First-principles data

When orthorhombic VNi (Cmmm) is calculated with r²SCAN, the density is 7.842 g/cm^3, the average nearest-neighbour interatomic distance is 2.502 angstrom and the mean separation ⟨d⟩ between nickel and its 12 closest neighbors is 2.543 angstrom. We ran r²SCAN on Al replacing Ge in hexagonal Sc5Ge3 (P6_3/mcm) (sublattice concentration 1/12) and found that its electronic density of states near the Fermi level (within about 0.4 eV) is 0.589 states/eV per atom.